monoclinic TaNiO4 (P2/c)
functional: r2SCAN
shear modulus: 83 GPa
E: 219 GPa

CrSb2S4Br (C2/m)
functional: r2SCAN
shear modulus: 19 GPa
E: 46 GPa

orthorhombic ZnAuMg (Pnma)
functional: r2SCAN
shear modulus: 13 GPa
E: 38 GPa

orthorhombic Mn3Mo3B4 (Amm2)
functional: r2SCAN
shear modulus: 184 GPa
E: 443 GPa

tetragonal ScAsTe (P4/nmm)
functional: r2SCAN
shear modulus: 38 GPa
E: 96 GPa

cubic SnZr3O8 (P-43m)
functional: r2SCAN
shear modulus: 45 GPa
E: 126 GPa

tetragonal MoNb2B2 (P4/mbm)
functional: r2SCAN
shear modulus: 197 GPa
E: 477 GPa

Mg3CdTe4 (P-43m)
functional: r²SCAN+rVV10
shear modulus: 13 GPa
E: 36 GPa

tetragonal Co3Ca2As4 (P-4m2)
functional: r²SCAN+rVV10
shear modulus: 58 GPa
E: 144 GPa

tetragonal Ca2C (P4/mmm)
functional: r2SCAN
shear modulus: 19 GPa
E: 46 GPa

ilmenite-type LiAsO3 (R-3)
functional: r2SCAN
shear modulus: 53 GPa
E: 137 GPa

Sc6Co2In (Immm)
functional: r2SCAN
shear modulus: 40 GPa
E: 101 GPa

MoCr3 (Cmcm)
functional: LDA
shear modulus: 124 GPa
E: 326 GPa

monoclinic YTmO3 (C2)
functional: r2SCAN
shear modulus: 70 GPa
E: 184 GPa

trigonal Al4ZrC4 (P-3m1)
functional: r2SCAN
shear modulus: 137 GPa
E: 329 GPa

triclinic Na4Fe(P3O9)2·4H2O (P-1)
functional: r²SCAN+U
shear modulus: 19 GPa
E: 50 GPa